Ti2TaC (No. 194)
functional: MACE-MPA-0 (machine-learned potential)
remark: without LO-TO splitting
ω_max(Γ): 592 cm-1

BeMgSi2P4 (No. 82)
functional: r²SCAN
mass density: 2.366 g/cm³
mean NN distance: 2.269 Å
unit cell dimension a: 5.365 Å
c lattice constant: 10.41 Å
mean interatomic distance between magnesium and its 4 nearest neighbouring atoms: 2.467 Å
mean interatomic distance between beryllium and its 4 nearest neighbouring atoms: 2.233 Å